Calculated properties

tungsten molybdenum nitride (W₃Mo₅N₈) (Cm), uniaxial [001] strain of +1%
functional: DFT-PBE
longest distance from Mo to its first shell of neighbours: 2.275 Å
mean transverse strain: -0.334 %

Mo₄Ag intermetallic (Fmmm), uniaxial [010] strain of -1.5%
functional: DFT-PBE
longest distance from Mo to its first shell of neighbours: 3.260 Å
mean transverse strain: 0.470 %

TaMoCo₃Ni₃ intermetallic (Pm), (001) biaxial strain, ε = -2.25%
functional: DFT-PBE
longest distance from Mo to its first shell of neighbours: 2.649 Å
strain normal to the (001) plane: 1.901 %

tungsten molybdenum oxide (WMoO₆) (Amm2), uniaxial [010] strain of -1.5%
functional: DFT-PBE
longest distance from Mo to its first shell of neighbours: 1.901 Å
mean transverse strain: 0.436 %

tungsten molybdenum manganese boride (WMoMnB₂) (Cmmm)
functional: DFT-PBEsol
longest distance from Mo to its first shell of neighbours: 2.327 Å

V2WMoS8 (Pmm2), +1.5% biaxial strain in the (010) plane
functional: PBE+D3(BJ)
longest distance from Mo to its first shell of neighbours: 2.397 Å
strain normal to the (010) plane: -0.754 %

WMoIrAg (Pmm2), -1.6% uniaxial strain along [100]
functional: DFT (LDA)
longest distance from Mo to its first shell of neighbours: 2.818 Å
mean transverse strain: 0.421 %

tungsten molybdenum oxide (W₃MoO₁₂) (Cm), uniaxial [100] strain of -2.4%
functional: DFT-r2SCAN
longest distance from Mo to its first shell of neighbours: 1.789 Å
mean transverse strain: 0.905 %

WMo intermetallic (Cmmm), (001) biaxial strain, ε = -3.6%
functional: DFT-PBE
longest distance from Mo to its first shell of neighbours: 2.773 Å
strain normal to the (001) plane: 3.318 %

tungsten molybdenum nitride (WMo₃N₂) (Cm), (001) biaxial strain, ε = -1.5%
functional: DFT-r2SCAN
longest distance from Mo to its first shell of neighbours: 2.154 Å
strain normal to the (001) plane: 1.673 %

Mo₂SeTe₃ (Pm), (001) biaxial strain, ε = +1%
functional: r²SCAN+D3(BJ)
longest distance from Mo to its first shell of neighbours: 2.908 Å
strain normal to the (001) plane: -1.298 %

molybdenum rhenium sulfide (Mo₃ReS₈) (Pmm2), (010) biaxial strain, ε = -2%
functional: r²SCAN+D3(BJ)
longest distance from Mo to its first shell of neighbours: 2.429 Å
strain normal to the (010) plane: 1.062 %

molybdenum platinum silicide (MoPt₂Si₃) (Pmc2₁), uniaxial [001] strain of -1%
functional: DFT-PBEsol
longest distance from Mo to its first shell of neighbours: 2.914 Å
mean transverse strain: 0.258 %

Hf₂MoMnAl₂ intermetallic (Amm2), (010) biaxial strain, ε = -1%
functional: DFT-PBE
longest distance from Mo to its first shell of neighbours: 3.038 Å
strain normal to the (010) plane: 0.775 %

tungsten molybdenum nitride (WMo₇N₈) (P2/m), (100) biaxial strain, ε = +1%
functional: DFT-PBE
longest distance from Mo to its first shell of neighbours: 2.205 Å
strain normal to the (100) plane: -0.697 %

HfMoNi intermetallic (Imma), (001) biaxial strain, ε = -1.5%
functional: DFT-PBEsol
longest distance from Mo to its first shell of neighbours: 2.576 Å
strain normal to the (001) plane: 1.724 %